Computed values

r2SCAN+D3(BJ) predicts that Sc2HfPd3Ge3 (Amm2) has a density of states within about 0.2 eV of the Fermi level of 0.564 states/eV per atom.